compound & system & method & remark & highest occupied level of the slab relative to the vacuum level before reaction [eV] & position of the slab's lowest empty level prior to reaction, with the vacuum level set to zero [eV] & highest occupied energy level of the slab relative to vacuum after the reaction step and removal of any gaseous product [eV] \\
\hline
hydrogen-terminated silicon (111) with one Si-H bond per top-layer atom & etch step (*Si)GeHCl2 + H2O(g) → *SiH + GeHCl2(OH)(g) (H2O breaking the last Ge-Si back bond), 1.15 nm² cell & r2SCAN+rVV10 & its k-points omit Γ, so the gap may be too wide & -5.54 & -4.11 & -5.05 \\